Simulation summary

We ran r2SCAN meta-GGA on substitutional P on the O site (P_{O}) (site 3 of 4) in VTiO4 in P-1 (substitution level 1/24) and found that its lattice constant a is 3.793 Å, its lattice constant b is 6.287 Å, its lattice constant c is 6.580 Å, its mean distance from the doped site to its 4 nearest neighbours is 2.390 Å and its change in volume per atom is 2.312 %. When substitutional Ag on the Ge site (AgGe) in chalcopyrite ZnGeP2 in I-42d (substitution level 1/8) is calculated with r2SCAN meta-GGA, the lattice constant a is 5.439 Å, the lattice constant c is 10.80 Å, the mean distance from the doped site to its 4 nearest neighbours is 2.428 Å and the change in volume per atom is 0.475 %. We ran r2SCAN meta-GGA on substitutional Cu on the Sn site (CuSn) in InSnAgSe3 in Cmcm (substitution level 1/6) and found that its lattice constant a is 3.974 Å, its lattice constant b is 13.66 Å, its lattice constant c is 10.97 Å, its mean distance from the doped site to its 6 nearest neighbours is 2.737 Å and its change in volume per atom is -3.216 %. When substitutional Sb on the Te site (SbTe) in 1T-SiTe2 in P-3m1 (substitution level 1/36) is calculated with r²SCAN+D3(BJ), the lattice constant a is 3.772 Å, the lattice constant c is 6.743 Å, the mean distance from the doped site to its 3 nearest neighbours is 2.711 Å and the change in volume per atom is -0.372 %. When Au5Sn2Sb2 in C2/m is calculated with DFT (PBEsol), the lattice constant a is 13.25 Å, the lattice constant b is 4.440 Å, the lattice constant c is 8.900 Å, the density is 11.53 g/cm³, the mean distance to the nearest neighbour is 2.779 Å and the β of the conventional cell is 126.3 °. We ran r2SCAN meta-GGA on HfMgAs in Fmmm and found that its lattice constant a is 5.847 Å, its lattice constant b is 5.863 Å, its lattice constant c is 14.03 Å, its density is 7.669 g/cm³, its mean distance to the nearest neighbour is 2.726 Å and its mean distance from As to its 9 nearest neighbours is 2.878 Å. When CuGePSe in R3m is calculated with r2SCAN meta-GGA, the lattice constant a is 3.846 Å and the lattice constant c is 19.05 Å. We ran r2SCAN meta-GGA on Hf2BiNaO6 in C2/m and found that its lattice constant a is 11.16 Å, its lattice constant b is 5.713 Å and its lattice constant c is 5.612 Å.